Computed values

PBEsol run on Na5Al2 (R-3m) finished: E_form = 0.14 eV per atom
rVV10 run on PbSnS2 (P21/m) finished: V/N = 26.4 Å³ per atom